First-principles data

According to r2SCAN+rVV10, ZnMe2 adsorbed on fluorinated bixbyite In2O3(111), with 10.1 F per nm² (coverage 0.56 per nm², reacted: split into ZnCH3 (on F) and CH3 (on O), 1 Zn-C bond opened) (remark: not checked against measurements; electrons probably enter the slab's conduction band, so it's sensitive to the cell and method; one of several forms of this termination; other products may be lower) has a reactive adsorption energy relative to the gas-phase molecule (negative = exothermic) of -1.78 eV.
At the ωB97M-V//PBE0-D3(BJ) level, the gas-phase reaction GaHEt2 → GaEt2 + H (remark: not checked against measurements) shows a bond dissociation enthalpy at 298 K of 335.8 kJ mol⁻¹, a reaction Gibbs energy, Δ$_{r}$G, at T = 298 K and p = 1 bar of 303 kJ mol⁻¹, a reaction Gibbs energy, Δ$_{r}$G, at T = 500 K and p = 1 bar of 281 kJ mol⁻¹ and a reaction Gibbs energy, Δ$_{r}$G, at T = 700 K and p = 1 bar of 258 kJ mol⁻¹.
At the r²SCAN level, a Ga atom (bonded to 5 O; to 6 O without the defect; 3.03 Å from the defect) at interstitial H (charge -1; as a hydroxyl; nearest metals Ga at 2.4 Å, In at 2.5 Å, In at 2.8 Å, Ga at 2.9 Å and Ga at 3.0 Å) in amorphous In-Ga-O with In:Ga = 1:2 (remark: such values missed their lab check; a learned potential made the glass; it may ionize in a larger cell; metals trap two of the electrons, and in HSE06 such forms are almost never as stable as charge +1) shows a ⁷¹Ga quadrupolar coupling constant C_Q of 17.9 MHz and a quadrupolar asymmetry parameter η$_{Q}$ of 0.64.
At the rev-vdW-DF2 level, CH$_{3}$C(CH$_{2}$)NH$_{2}$ on Cu(111) (remark: this method missed its lab check on binding energies) shows a ΔG$_{ads}$ (harmonic approximation, 200 °C, 10 Pa) of 0.39 eV, a ΔG$_{ads}$ (harmonic approximation, 300 °C, 10 Pa) of 0.63 eV and a ΔG$_{ads}$ (harmonic approximation, 400 °C, 10 Pa) of 0.87 eV.
At the r2SCAN+rVV10 level, the P21/c monoclinic phase of ZrO$_{2}$ with Ge dopants occupying 6.25% of cation sites (stress-free, Zr$_{30}$Ge$_{2}$O$_{64}$ SQS supercell, one configuration) shows a volumetric mass density of 5.806 g cm⁻³ and an effective polar phonon frequency of 346 cm⁻¹.
According to LDA, wurtzite GaN alloyed with La at 16.7% of the cation sites ((0001) growth plane, -2% biaxial strain, one quasi-random Ga$_{40}$La$_{8}$N$_{48}$ simulation cell, free of domain walls) (remark: not checked against measurements) has a stiffness tensor element c$_{11}$ of 280 GPa, a stiffness tensor element c$_{12}$ of 153 GPa, a stiffness tensor element c$_{13}$ of 119 GPa, a stiffness tensor element c$_{33}$ of 311 GPa and a stiffness tensor element c$_{44}$ of 59 GPa.
At the PBE0-D3(BJ)//ωB97X-D3(BJ) level, gaseous Mo(OH)2⁺ (quartet, cation of: dihydroxomolybdenum) (remark: the doublet is spin-contaminated, so the true gap may differ much) shows an E$_{el}$(doublet) − E$_{el}$(quartet) of 0.57 eV.
At the optB88-vdW//rev-vdW-DF2 level, N$_{2}$ on the Al/Ir-terminated (110) surface of IrAl (remark: the same calculation in rev-vdW-DF2 missed its lab check on binding energies) shows a ΔG$_{ads}$ (harmonic approximation, 200 °C, 10 Pa) of 0.57 eV, a ΔG$_{ads}$ (harmonic approximation, 300 °C, 10 Pa) of 0.80 eV and a ΔG$_{ads}$ (harmonic approximation, 400 °C, 10 Pa) of 1.02 eV.
At the transition-state theory on rev-vdW-DF2//r2SCAN+rVV10 level, the reaction O-H* + CoCp2 → O-Co(C5H5)* + CpH (CoCp2 = bis(cyclopentadienyl)cobalt) at a full inhibitor layer of bis(dimethylamino)dimethylsilane (bound by SiMe2(NMe2)2 + H* → SiC4H12N* + C2H7N; 0.7 per nm²) on SiOCH model surface of methylated a-SiO$_{2}$ (2.8 Si-CH$_{3}$/nm², 1.4 OH/nm²) (lateral cell area 1.45 nm², under 10 Pa of gas) (remark: not checked against measurements; one patch of a glass that a learned potential made; the slab may have a lower form; with estimated vibrations) shows an Arrhenius activation energy for desorption of the gaseous product at 250 °C of 1.12 eV and a decadic logarithm of the rate constant for release of the gaseous product from the surface in s⁻¹ at 250 °C of 8.3.
According to ωB97X-D3(BJ), an intermediate of the gas-phase ligand exchange InCp + AlCl3 → InCl + AlCpCl2 (in the singlet state, with the new bonds and those yet to be cleaved) has an In–C separation for the bond that undergoes scission in the reaction of 3.01 Å, a Mayer bond order of the In–C bond broken in the reaction of 0.30, an Al–Cl separation for the bond that undergoes scission in the reaction of 2.19 Å, a Mayer bond order of the Al–Cl bond broken in the reaction of 0.87, an In–Cl distance (bond formed in the reaction) of 2.74 Å and a bond order (Mayer) of the In–Cl bond formed on going from reactants to products of 0.34.
At the detailed balance with unit sticking on rev-vdW-DF2 level, TiCl$_{4}$ on (131)-oriented C54 TiSi$_{2}$ with a mixed Si/Ti terminating layer (crystal axes chosen so that a < b < c) (remark: this method missed its lab check on binding energies) shows a lg(k$_{des}$/s⁻¹) at T = 200 °C of -16.9, a lg(k$_{des}$/s⁻¹) at T = 300 °C of -11.0 and a lg(k$_{des}$/s⁻¹) at T = 400 °C of -6.9.
At the PBE0-D3(BJ)//ωB97X-D3(BJ) level, the gas-phase reaction e + InHF$_{2}$ → InF$_{2}$ + H⁺ + 2e (remark: not checked against measurements) shows a thermochemical threshold at 0 K of 16.41 eV.
At the r2SCAN ΔSCF on r2SCAN+rVV10 geometries level, an O atom (bonded to 2 H, and to Ru of the surface) of intact adsorbed H2O on pristine ruthenium (0001) substrate (adsorbed at an areal density of 0.99/nm²) (remark: not checked against measurements) shows a work-function-corrected O 1s binding energy shift vs. O with 2 bonded H neighbours in H$_{2}$O vapour (Φ of the adsorbate-free surface added) of -1.63 eV, an oxygen 1s chemical shift (initial-state part, relative to oxygen bonded to 2 H in H$_{2}$O vapour, after adding the work function of the surface without adsorbates) of 2.43 eV and an O 1s binding-energy shift due to final-state effects, relative to oxygen bonded to 2 hydrogen atoms in gaseous H$_{2}$O, after adding the work function of the surface without adsorbates of -4.06 eV.
According to DD-PBE0 on HSE06 geometries, interstitial Ru in diamond cubic Si (Fd-3m) (charge -1, spin 1/2, about D2d symmetry, nucleus: Si with 4 Si at 2.35 to 2.36 Å, 4.48 Å from the atom with the most spin, mean of 4 alike) (remark: the isotropic part lacks core polarization) has an isotropic ²⁹Si hyperfine parameter A$_{iso}$ of 2.99 MHz and a ²⁹Si dipolar hyperfine coupling T (A∥ = a$_{iso}$ + 2T) of -0.28 MHz.
According to r²SCAN, magnesium oxide (MgO) (Fm$\bar{3}$m) ((001)[110] shear loading, all other σ$_{ij}$ = 0) has a normal strain ε$_{n}$ across the shear plane at γ = 1.4% of 0.0 %, a normal strain ε$_{n}$ across the shear plane at γ = 3.5% of 0.1 %, a normal strain ε$_{n}$ across the shear plane at γ = 7% of 0.4 %, a normal strain ε$_{n}$ across the shear plane at γ = 10.5% of 0.9 %, a normal strain ε$_{n}$ across the shear plane at γ = 14% of 1.7 % and a normal strain ε$_{n}$ across the shear plane at γ = 17.5% of 2.8 %.
At the r²SCAN level, the silicon-germanium pair (Si$_\text{Al}$–Ge$_\text{Al}$) in wurtzite aluminum nitride (charge 0, Cs symmetry, local vibrational mode: the only one, mainly a stretch of N-Si) shows a harmonic vibrational frequency shift on substituting ³⁰Si for the defect's ²⁸Si of -4.5 cm⁻¹ and a harmonic ¹⁴N → ¹⁵N isotope shift for an N atom 1.71 Å from the defect Si atom of -21.1 cm⁻¹.